First-principles data

Within r2SCANh, ordered Ba3Hf0.5Zr1.5O7 (No. 38) (remark: doubtful: it includes the strain energy of another functional's geometry) is found to have an energy of mixing from Ba3Hf2O7 and Ba3Zr2O7 in the I4/mmm structure of 0.144 meV/atom.